{"formula": "monoclinic Ag2NaInBr4", "sg": "P2/m", "case": "at the lattice parameters of K2NaInBr4", "xc": "DFT-PBEsol", "lowest zone-centre optic mode frequency (negative when imaginary) [cm^-1]": -58.87}
{"formula": "C40 TaSi2", "sg": "P6422", "xc": "DFT-HSE06", "lowest zone-centre optic mode frequency (negative when imaginary) [cm^-1]": 113.1}
{"formula": "orthorhombic SrGa2S2Se2", "sg": "Cccm", "xc": "SevenNet-l3i5 (machine-learned potential)", "lowest zone-centre optic mode frequency (negative when imaginary) [cm^-1]": 47.29}
{"formula": "cubic PdAl", "sg": "P213", "case": "-1% (001) biaxial strain", "xc": "PET-MAD-S 1.6 (machine-learned potential)", "lowest zone-centre optic mode frequency (negative when imaginary) [cm^-1]": 123.1}
{"formula": "CdHgZn2S4", "sg": "P-42m", "xc": "PET-OMat-S+D3(BJ) (machine-learned potential)", "lowest zone-centre optic mode frequency (negative when imaginary) [cm^-1]": 39.12, "average lattice thermal conductivity at 300 K [W/(m K)]": 3.795, "κ_L perpendicular to c at 300 K [W/(m K)]": 4.092, "lattice thermal conductivity in the c direction at 300 K [W/(m K)]": 3.201, "average lattice thermal conductivity of the isotopically pure crystal at 300 K [W/(m K)]": 3.924}
{"formula": "VRh2Ni", "sg": "P4/mmm", "case": "on the lattice of TiRh2Ni", "xc": "DFT-r2SCAN", "remark": "doubtful", "lowest zone-centre optic mode frequency (negative when imaginary) [cm^-1]": 119.8}
{"formula": "orthorhombic La3Y3Zn3AlTl2", "sg": "Imm2", "xc": "MACE-MPA-0 (machine-learned potential)", "lowest zone-centre optic mode frequency (negative when imaginary) [cm^-1]": 30.81}
{"formula": "orthorhombic HfPb2", "sg": "Cmcm", "xc": "DFT-HSE06", "lowest zone-centre optic mode frequency (negative when imaginary) [cm^-1]": 38.68}
{"formula": "trigonal ZrTi2S5Se", "sg": "P3m1", "xc": "r2SCAN+D3(BJ)", "lowest zone-centre optic mode frequency (negative when imaginary) [cm^-1]": 27.61}
{"formula": "CaO", "sg": "P63/mmc", "xc": "rigid-ion Morse (force field)", "lowest zone-centre optic mode frequency (negative when imaginary) [cm^-1]": 197.4}
{"formula": "CrB-type NbB", "sg": "Cmcm", "case": "+1.5% (010) biaxial strain", "xc": "DFT-PBEsol", "lowest zone-centre optic mode frequency (negative when imaginary) [cm^-1]": 216.3}
{"formula": "tetragonal Fr2CuBr5", "sg": "P4/mmm", "xc": "DFT-PBEsol", "lowest zone-centre optic mode frequency (negative when imaginary) [cm^-1]": 36.58}